Calculated properties

YCo9Al2 intermetallic in P4/mbm | r2SCAN | Co–Co nearest-neighbor distance: 2.25 Å | shortest Co–Al bond length: 2.55 Å | shortest Y–Co bond length: 2.98 Å
La3P2Te in P-3m1 | r2SCAN+rVV10 | G-modulus: 41.6 GPa | elastic modulus (E): 105 GPa | Poisson's ratio ν: 0.26 | calculated density: 5.68 g/cm^3 | bulk modulus under hydrostatic loading: 71.7 GPa | universal anisotropy: 1.1